DFT results

V6IrCo (I4/mmm)
functional: MACE-MPA-0 (machine-learned potential)
elastic stiffness constant C44: 90.87 GPa
isotropic Poisson ratio (VRH): 0.357
longitudinal sound speed in the polycrystalline material: 6.169 km s⁻¹
vt (polycrystal): 2.909 km s⁻¹
Debye temperature from elastic constants: 412.9 K

Al2GeN4Zn (I-42m)
functional: PET-MAD-S 1.6 (machine-learned potential)
elastic stiffness constant C44: 174.4 GPa
isotropic Poisson ratio (VRH): 0.244
longitudinal sound speed in the polycrystalline material: 8.635 km s⁻¹
vt (polycrystal): 5.025 km s⁻¹
Debye temperature from elastic constants: 749.5 K

Ag3Pt (I4/mmm)
functional: PET-OMAD-S (machine-learned potential)
elastic stiffness constant C44: 62.55 GPa
isotropic Poisson ratio (VRH): 0.364
longitudinal sound speed in the polycrystalline material: 3.865 km s⁻¹
vt (polycrystal): 1.786 km s⁻¹
Debye temperature from elastic constants: 237.4 K

Ti3MnPd4 (P4/mmm)
functional: PET-OMat-S (machine-learned potential)
elastic stiffness constant C44: 38.54 GPa
isotropic Poisson ratio (VRH): 0.393
longitudinal sound speed in the polycrystalline material: 4.870 km s⁻¹
vt (polycrystal): 2.047 km s⁻¹
Debye temperature from elastic constants: 279.1 K

KBe2BO3Cl2 (R32)
functional: SevenNet-l3i5 (machine-learned potential)
elastic stiffness constant C44: 15.25 GPa
isotropic Poisson ratio (VRH): 0.239
longitudinal sound speed in the polycrystalline material: 6.553 km s⁻¹
vt (polycrystal): 3.836 km s⁻¹
Debye temperature from elastic constants: 493.7 K

CoFeMn2Ni2 (P3m1)
functional: PET-OMat-S (machine-learned potential)
elastic stiffness constant C44: 48.38 GPa
isotropic Poisson ratio (VRH): 0.330
longitudinal sound speed in the polycrystalline material: 5.090 km s⁻¹
vt (polycrystal): 2.562 km s⁻¹
Debye temperature from elastic constants: 376.5 K

FeV2 (P-3m1)
functional: PET-OMat-S (machine-learned potential)
elastic stiffness constant C44: 106.4 GPa
isotropic Poisson ratio (VRH): 0.311
longitudinal sound speed in the polycrystalline material: 6.587 km s⁻¹
vt (polycrystal): 3.453 km s⁻¹
Debye temperature from elastic constants: 500.0 K

HfMnIr2Co2Al2 (P-4m2)
functional: MACE-MPA-0 (machine-learned potential)
elastic stiffness constant C44: 120.2 GPa
isotropic Poisson ratio (VRH): 0.326
longitudinal sound speed in the polycrystalline material: 5.031 km s⁻¹
vt (polycrystal): 2.557 km s⁻¹
Debye temperature from elastic constants: 355.2 K

AlCaF6In (P312)
functional: PET-MAD-S 1.6 (machine-learned potential)
elastic stiffness constant C44: 9.73 GPa
isotropic Poisson ratio (VRH): 0.400
longitudinal sound speed in the polycrystalline material: 3.833 km s⁻¹
vt (polycrystal): 1.567 km s⁻¹
Debye temperature from elastic constants: 206.0 K

NbMoCo6 (P4/mmm)
functional: MACE-MPA-0 (machine-learned potential)
elastic stiffness constant C44: 130.5 GPa
isotropic Poisson ratio (VRH): 0.290
longitudinal sound speed in the polycrystalline material: 6.028 km s⁻¹
vt (polycrystal): 3.279 km s⁻¹
Debye temperature from elastic constants: 475.0 K

Ag3Ba2LiSn4 (P-4m2)
functional: PET-OMat-S (machine-learned potential)
elastic stiffness constant C44: 18.80 GPa
isotropic Poisson ratio (VRH): 0.326
longitudinal sound speed in the polycrystalline material: 3.186 km s⁻¹
vt (polycrystal): 1.620 km s⁻¹
Debye temperature from elastic constants: 178.8 K

Co2CuSi2 (R3m)
functional: PET-OMat-S (machine-learned potential)
elastic stiffness constant C44: 48.80 GPa
isotropic Poisson ratio (VRH): 0.378
longitudinal sound speed in the polycrystalline material: 5.796 km s⁻¹
vt (polycrystal): 2.566 km s⁻¹
Debye temperature from elastic constants: 384.9 K

NaAuSe (P63/mmc), on the lattice of NaAuTe
functional: LDA
elastic stiffness constant C44: 8.87 GPa
isotropic Poisson ratio (VRH): 0.296
longitudinal sound speed in the polycrystalline material: 2.363 km s⁻¹
vt (polycrystal): 1.271 km s⁻¹
Debye temperature from elastic constants: 145.6 K

Ti3Te2Se (R32)
functional: PBEsol
elastic stiffness constant C44: 109.6 GPa
isotropic Poisson ratio (VRH): 0.224
longitudinal sound speed in the polycrystalline material: 5.433 km s⁻¹
vt (polycrystal): 3.238 km s⁻¹
Debye temperature from elastic constants: 398.9 K

SiTa8 (I4/mmm)
functional: PET-OMat-S (machine-learned potential)
remark: doubtful: the cell is unstable against strain in DFT
elastic stiffness constant C44: 75.38 GPa
isotropic Poisson ratio (VRH): 0.383

CsRb3Gd4S8 (R-3m), on the lattice of CsRb3Gd4Se8
functional: MACE-MPA-0 (machine-learned potential)
elastic stiffness constant C44: 13.92 GPa
isotropic Poisson ratio (VRH): 0.183
longitudinal sound speed in the polycrystalline material: 3.517 km s⁻¹
vt (polycrystal): 2.191 km s⁻¹
Debye temperature from elastic constants: 224.9 K

MnNi2Ta (I4/mmm)
functional: PET-OMat-S (machine-learned potential)
elastic stiffness constant C44: 116.2 GPa
isotropic Poisson ratio (VRH): 0.261

AlCr2O6Sb (R3)
functional: r²SCAN
elastic stiffness constant C44: 96.59 GPa
largest local magnetic moment (spin contribution): 2.597 Bohr magnetons
isotropic Poisson ratio (VRH): 0.316
longitudinal sound speed in the polycrystalline material: 7.534 km s⁻¹
vt (polycrystal): 3.911 km s⁻¹
Debye temperature from elastic constants: 594.5 K

Hf4IrNi3 (R-3m)
functional: MACE-MPA-0 (machine-learned potential)
elastic stiffness constant C44: 34.17 GPa
isotropic Poisson ratio (VRH): 0.393
longitudinal sound speed in the polycrystalline material: 3.928 km s⁻¹
vt (polycrystal): 1.647 km s⁻¹
Debye temperature from elastic constants: 217.3 K

Cu8Li (I4/mmm)
functional: SevenNet-l3i5 (machine-learned potential)
elastic stiffness constant C44: 62.58 GPa
isotropic Poisson ratio (VRH): 0.360
longitudinal sound speed in the polycrystalline material: 4.847 km s⁻¹
vt (polycrystal): 2.268 km s⁻¹
Debye temperature from elastic constants: 333.4 K

InPTeZn (R3m)
functional: PET-OMAD-S (machine-learned potential)
elastic stiffness constant C44: 20.55 GPa
isotropic Poisson ratio (VRH): 0.298
longitudinal sound speed in the polycrystalline material: 4.134 km s⁻¹
vt (polycrystal): 2.217 km s⁻¹
Debye temperature from elastic constants: 246.8 K

CdHg3S4 (R3m)
functional: vdW-DF2
elastic stiffness constant C44: 10.37 GPa
isotropic Poisson ratio (VRH): 0.368
longitudinal sound speed in the polycrystalline material: 3.104 km s⁻¹
vt (polycrystal): 1.417 km s⁻¹
Debye temperature from elastic constants: 154.3 K

AgNiSn (F-43m)
functional: r²SCAN
elastic stiffness constant C44: 23.80 GPa
isotropic Poisson ratio (VRH): 0.386
longitudinal sound speed in the polycrystalline material: 4.034 km s⁻¹
vt (polycrystal): 1.736 km s⁻¹
Debye temperature from elastic constants: 222.0 K

Br4K2Mn (I4/mmm), same cell size and shape as Rb2MnBr4
functional: MACE-MPA-0 (machine-learned potential)
elastic stiffness constant C44: 6.39 GPa
isotropic Poisson ratio (VRH): 0.253
longitudinal sound speed in the polycrystalline material: 2.646 km s⁻¹
vt (polycrystal): 1.521 km s⁻¹
Debye temperature from elastic constants: 151.9 K